fluorinated monoclinic HfO2(001), with 7.6 bridging F per nm², surface Hf atom (bonded to 4 O, 2 F and H; 1.1 Å below the adsorbate-free surface's top heavy atom) beside intact adsorbed GeH4, coverage 0.95 per nm² by r²SCAN+rVV10 (remark: one of several forms of this termination; the surface is metastable, as it has a lower form) => shortest Hf–O bond length 1.93 Å, longest Hf-O bond distance 2.19 Å, shortest Hf–F bond length 2.09 Å, longest Hf-F bond distance 2.14 Å, internuclear distance of the hafnium-hydrogen bond 2.29 Å
antipolar orthorhombic (Pbca) ZrO2 with La on 6.25% of the cation sites and compensating vacancies on 1.56% of the O sites, clamped to the polar phase's (111) plane at 0% biaxial strain, in its own lowest orientation, one quasi-random Zr30La2O63 cell by HSE06 on r²SCAN+rVV10 geometries (remark: not checked against measurements) => energy relative to the polar orthorhombic Pca2_1 film -0.2 meV per formula unit
reaction CoCp(CO)2(g) + 1/6 (CH3)2NNH2(g) → Co(s) + CpH(g) + 1/3 HCN(g) + 2 CO(g) by RPBE//rev-vdW-DF2 (remark: this method missed its lab check, putting depositions too far uphill) => reaction energy (electronic) 1.90 eV, ΔrG at 200 °C, pi = 1 bar for every gas 0.18 eV, ΔrG at 300 °C, pi = 1 bar for every gas -0.15 eV, ΔrG at 400 °C, pi = 1 bar for every gas -0.46 eV
amorphous In-Ga-O with In:Ga = 3:1, In atom (bonded to 5 O; 2.85 Å from the defect) at interstitial H (charge -1; as H on metal; nearest metals In at 1.8 Å, In at 2.1 Å, In at 2.8 Å, In at 2.9 Å and In at 3.5 Å) by LAK on r²SCAN geometries (remark: such values missed their lab check, which had only other elements; a learned potential made the glass; usually not the lowest form at this charge) => indium-115 quadrupolar coupling C_Q 178 MHz
bare Ti(0001), O atom (in C4MoO4; bonded to C) of reacted Mo(CO)6 (split into C4MoO4 (on Ti), C (on Ti), O (on Ti) and CO (on Ti)), coverage 0.84 per nm² by r²SCAN on r²SCAN+rVV10 geometries (remark: other products may be lower; a charge-transfer final state, so the main line may lie higher) => Bader atomic charge q(O) in the core-hole final state, hole charge counted -0.74 e, Bader electrons gained by the adsorbate upon core-hole creation (overestimates the charge transfer) 0.88
hydroxylated ZnO (wurtzite) (0001), 5.6 bridging OH/nm^2, reaction O-H* + Ga(NMe2)3 → O-Ga(NMe2)2* + HNMe2 (first ligand exchange), 1.08 nm² surface cell by r²SCAN+rVV10 (remark: this method missed its lab check on barriers; a higher saddle may lie on the way; a more strongly bound state lies off this path; the polar slab has an unscreened field) => Ea from the adsorbed state 0.68 eV
short-circuited Ru(0001)/wurtzite AlN(0001)/Ru(0001) capacitor, 8 cation planes thick, hcp Ru strained to fit the film, abrupt single-domain model, with 1/3 H added for each outermost cation at its top interface, polarized toward the top interface by PBEsol with a finer k-mesh on r²SCAN+rVV10 geometries (remark: not checked against measurements; includes any change in the interface's reconstruction) => hydrogenation energy of the interface relative to the stoichiometric one, referenced to H2 at 0 K, uncorrected -0.41 eV per H added
V_Ga near the interface of HfO2 with the (0001) face of GaN, 3.5 Å deep in GaN from interface 1, the Ga-polar (0001) face of GaN in contact with HfO2, 4-fold N coordinated by r²SCAN (remark: one site in one model; a metastable level in HSE06; the same calculation in HSE06 missed its lab check) => thermodynamic charge transition level ε(-1/-2) referenced to the GaN valence band maximum 1.05 eV